Calculated properties

compound & symmetry & case & functional & remark & ZPL of the conduction-band-to-defect transition (initial charge state 0) [eV] & Franck–Condon shift for electron capture at charge 0 [eV] & mean phonon energy Eph for capture of an electron by the 0 charge state [meV] & configuration-coordinate crossing-point barrier for electron capture by the 0 charge state [eV] & FWHM at 300 K of the luminescence from electron capture by a centre of charge 0 [eV] \\
\hline
ZrSiO4 & I41/amd & In on Si's site & r2SCAN with HSE06 band edges & this method missed its lab check on levels & 5.50 & 1.02 & 48 & 4.88 & 0.61 \\